First-principles data

rhombohedral ordered Mg₀.₅Zn₀.₅O(11-20) surface (No. 166), 4.5 Å thick film | rigid-ion Morse (force field) | γ_surf: 2.01 J/m²
orthorhombic ScTaO₄ (No. 65), neutral O monovacancy (next to 1 Sc and 2 Ta), 24 atoms per supercell, pure elements as reference | PBE | formation enthalpy: 6.28 eV
MgHgSe2 (P3m1), Sb substituting for Se (next to 1 Hg and 3 Mg), 25% Sb | r2SCAN | calculated energy of the lowest unoccupied state relative to the highest occupied state: 0.000 eV
monoclinic TaReS₄ (No. 6), sheet, thickness of 2 layers | HSEsol | calculated VBM–CBM gap: 1.40 eV
hexagonal HfZr₅ (No. 191) | PBEsol | calculated VBM–CBM gap: 0.00 eV
orthorhombic SnS(010) surface (No. 62), 8.1 Å thick film | SCAN | calculated VBM–CBM gap: 1.31 eV; vs measured: bulk SnS (orthorhombic, Pnma): band gap 1.11 eV (single crystal, 77 K, indirect, optical absorption)
rhombohedral PbSnSeTe(11-20) surface (No. 160), 4.4 Å thick film | r2SCAN | IP: 4.79 eV
PbO (P4/nmm), sheet, 4 layers | HSE06@PBE | IP: 4.85 eV
Ni (Fm-3m), (111) surface, 9.9 Å film | LDA (remark: doubtful) | magnetization M: 0.67 μB/atom
hexagonal MoSeTe (No. 186), sheet, 1-layer | LDA (remark: doubtful) | electron affinity χ: 3.67 eV
SnGeSb4Te8, Pb substituting for Sb (site 3 of 4) in a sheet, 12.5% Pb | optB88-vdW | calculated largest eigenvalue gap in the neighborhood of the Fermi level: 0.291 eV | calculated energy of the lowest unoccupied state relative to the highest occupied state: 0.000 eV
Li2HCl (R-3m), (10-10) surface, 6.7 Å film | revPBE+D3(BJ) | IP: 4.70 eV
orthorhombic FeB₄(001) surface (No. 58), 4.5 Å thick film | PBE (remark: doubtful) | nearest-neighbor distance averaged over all atoms: 1.723 Å | slab thickness d between the centres of the outermost atoms: 2.816 Å | shortest interatomic distance d_min: 1.654 Å
trigonal Au₂CuSn₃ (No. 164) | PBEsol | bulk modulus B0: 90 GPa
rhombohedral NiCu₂Al₄(11-20) surface (No. 160), 5.5 Å thick film | EAM (force field) | γ_surf: 1.27 J/m²
monoclinic W₂MoSi₆(100) surface (No. 12), 7.9 Å thick film | PBE | nearest-neighbor distance averaged over all atoms: 2.557 Å | slab thickness d between the centres of the outermost atoms: 6.399 Å | shortest interatomic distance d_min: 2.544 Å
monoclinic TeSe₁₁ (No. 5) | PET-OMat-S+D3(BJ) (machine-learned potential) | transverse wave speed cT in a polycrystalline solid: 1.658 km/s | Debye temperature from elastic wave velocities: 185.8 K
Pt₃SSe₅, neutral Pt monovacancy (next to 2 S and 4 Se) in a sheet, 27 atoms per supercell, pure elements as reference | PET-MAD-S 1.6 (machine-learned potential) | formation enthalpy: 3.51 eV
LaSnPb2 (P4/mmm) | MACE-MPA-0 (machine-learned potential) | V/N: 29.6 Å³ per atom
trigonal ordered Mg₀.₂₅Cd₀.₅Zn₀.₂₅O(11-20) surface (No. 156), 6.8 Å thick film | LDA | IP: 5.79 eV
trigonal AlBN₂(11-20) surface (No. 156), 5.7 Å thick film | WC | calculated VBM–CBM gap: 2.46 eV
HfSnS2Se2, Cl substituting for S in a sheet, 25% Cl | WC | average DOS within approximately ±0.4 eV of the Fermi level: 0.184 states/eV per atom
monoclinic ordered Sc₀.₅In₀.₅N(100) surface (No. 12), 13.6 Å thick film | PBE | IP: 4.10 eV
orthorhombic Hf₆ZrSnO₁₆ (No. 38) | r2SCAN | direction-averaged hole mass mh (harmonic mean): 1.491 m_0